Calculated properties

ωB97X gives 2H-Si0.5Ge0.5 (at 3 GPa) a computed bandgap energy of 5.19 eV. In experiments on Si0.5Ge0.5 (alloy, amorphous), the optical gap is 1.45 eV (film, hydrogenated a-Si,Ge:H, about 50 at.% Ge, glow discharge, Tauc plot).